DFT results

| Formula | Space group | Functional | Result |
|---|---|---|---|
| monoclinic LiBeBO3 | No. 9 | an optimally tuned hybrid (PBE-based) | excess of the minimum direct energy gap over Eg as predicted by the optimally tuned hybrid 0.00 eV; tuned percentage of short-range HF exchange 36.2 %; Wannier spread Ω of the orbital used for tuning 0.88 Å² |
| trigonal BaAg4PbS4 | No. 164 | an optimally tuned hybrid (PBE-based, with a spin-orbit correction) | excess of the minimum direct energy gap over Eg as predicted by the optimally tuned hybrid 0.06 eV |
| orthorhombic Lu2ZnHfO6 | No. 36 | an optimally tuned hybrid (PBE-based, with a spin-orbit correction) | excess of the minimum direct energy gap over Eg as predicted by the optimally tuned hybrid 0.00 eV |
| orthorhombic LiBePO4 | No. 33 | an optimally tuned hybrid (PBE-based) | excess of the minimum direct energy gap over Eg as predicted by the optimally tuned hybrid 0.06 eV; tuned percentage of short-range HF exchange 38.0 %; Wannier spread Ω of the orbital used for tuning 1.50 Å² |
| triclinic K3VO4 | No. 2 | an optimally tuned hybrid (PBE-based) | excess of the minimum direct energy gap over Eg as predicted by the optimally tuned hybrid 0.09 eV; tuned percentage of short-range HF exchange 30.0 %; Wannier spread Ω of the orbital used for tuning 3.87 Å² |
| Li6YScO6 | R3 | an optimally tuned hybrid (PBE-based, with a spin-orbit correction) | excess of the minimum direct energy gap over Eg as predicted by the optimally tuned hybrid 0.15 eV |
| tetragonal MgAl2Te4 | No. 111 | an optimally tuned hybrid (PBE-based, with a spin-orbit correction) | excess of the minimum direct energy gap over Eg as predicted by the optimally tuned hybrid 0.00 eV |
| monoclinic BiAuBr6 | No. 15 | an optimally tuned hybrid (PBE-based, with a spin-orbit correction) | excess of the minimum direct energy gap over Eg as predicted by the optimally tuned hybrid 0.05 eV |